Computed values

Q: What does LDA give for BiKTe2(10-10) [R-3m] (7.8 Å slab)?
A: The computed band gap is 0.0 eV.

Q: What does GGA-PBEsol give for AuFe2Zr3 [P4/mmm]?
A: The lowest optical phonon at the zone centre (negative if imaginary) is 47.94 cm⁻¹.

Q: What does MACE-MPA-0 (machine-learned potential) give for the point defect Ca(Sr) (12-fold site) in In3O2Sr9 [P-3m1] (site fraction 1/18)?
A: The substitution energy is -0.1 eV.

Q: What does GGA-PBEsol give for the point defect O(C) (site 2 of 2) in CMo2 [P-31m] (site fraction 1/9)?
A: The density of states within about 0.4 eV of the Fermi level is 0.654 states/eV per atom.